Simulation summary

rock salt AlN with Zn on 25% of the cation sites and Sn on 25% of the cation sites, stress-free, one quasi-random Al24Zn12Sn12N48 cell
functional: r2SCAN+rVV10
mean net Bader charge of Al: 2.52 e
mean net Bader charge of Sn: 2.23 e
mean net Bader charge of Zn: 1.19 e
mean net Bader charge of N: -2.12 e

NaCl-type AlN with 16.7% Mg and 16.7% Sn substitution on the cation sublattice, stress-free, Al32Mg8Sn8N48 SQS supercell, one configuration
functional: r2SCAN+rVV10
mean net Bader charge of Al: 2.53 e
mean net Bader charge of Sn: 2.24 e
mean net Bader charge of Mg: 1.72 e
mean net Bader charge of N: -2.35 e